Calculated properties

MnFe2Co in P-6m2, #187 by PBE (remark: doubtful) -> Drude plasma energy ħω_p along the c axis 5.170 eV, product of resistivity and electron mean free path, averaged over directions 5.591 10⁻¹⁶ Ω m², basal-plane resistivity scaling figure of merit (ρ0λ) 5.430 10⁻¹⁶ Ω m², ρ × λ parallel to the c axis 5.944 10⁻¹⁶ Ω m²
FeCoPt in I4mm, on the lattice of FeCoNi by PBEsol -> Drude plasma energy ħω_p along the c axis 5.827 eV, product of resistivity and electron mean free path, averaged over directions 4.451 10⁻¹⁶ Ω m², basal-plane resistivity scaling figure of merit (ρ0λ) 3.946 10⁻¹⁶ Ω m², ρ × λ parallel to the c axis 5.982 10⁻¹⁶ Ω m²
AgCu2Co in P-6m2, #187 by PBEsol -> Drude plasma energy ħω_p along the c axis 6.395 eV, product of resistivity and electron mean free path, averaged over directions 8.372 10⁻¹⁶ Ω m², basal-plane resistivity scaling figure of merit (ρ0λ) 7.942 10⁻¹⁶ Ω m², ρ × λ parallel to the c axis 9.391 10⁻¹⁶ Ω m²
CoCuIn2 in P4/mmm, #123 by PBEsol (remark: not the ground state) -> Drude plasma energy ħω_p along the c axis 5.365 eV, product of resistivity and electron mean free path, averaged over directions 12.57 10⁻¹⁶ Ω m², basal-plane resistivity scaling figure of merit (ρ0λ) 12.41 10⁻¹⁶ Ω m², ρ × λ parallel to the c axis 12.91 10⁻¹⁶ Ω m²